Simulation summary

formula; theory; remark; result
tetragonal W5Si3 (101)/hexagonal ScB2 (0001) interface; r²SCAN+rVV10; -; "work of separation 4.87 J/m²; shortest distance across 2.06 Å; contact potential -0.871 eV"
P42/mnm GeO2(100) on I4/mcm KN3(112); r²SCAN+rVV10; -; "work of separation 0.553 J/m²; shortest distance across 2.02 Å; interface dipole 2.31 eV"
trigonal Ag2F (10-10)/rhombohedral Al2O3 (11-23) interface; r²SCAN+rVV10; this method failed a lab check: work of separation; work of separation 1.69 J/m²
R-3c Al2O3(0001) on R-3c AlF3(0001), fit 2; r²SCAN+rVV10; -; "work of separation 2.28 J/m²; shortest distance across 1.83 Å; interface dipole -2.38 eV"